Crystal	Symmetry	System	Method	Result
PdNb2S4Se2	C2/m	Al substituting for Pd, 1 in 5	r2SCAN+D3(BJ)	substitutional energy -0.59 eV
Ni8SnAs2	P-1	(001) surface, 12.0 Å film	HSE12s	work function φ 4.97 eV